DFT results

Formula, Space group, Theory, V/N [Å³ per atom]
PbCu2S2, I4/mmm, PET-OMat-S (machine-learned potential), 18.1